Calculated properties

r²SCAN gives the (110) EuHg surface (Pm-3m, cubic) (10.7 Å film) a net spin moment of 3.6 μB per atom.

r2SCAN+D3(BJ) gives a 2D slab of Fe<sub>2</sub>NiTe<sub>2</sub> (Ibam, orthorhombic) (1 layer) a net spin moment of 1.4 μB per atom.

LDA gives BaIr (R-3m, rhombohedral) a net spin moment of 0.0 μB per atom.

HSE06 gives TbB2 (P6/mmm) a net spin moment of 2.1 μB per atom.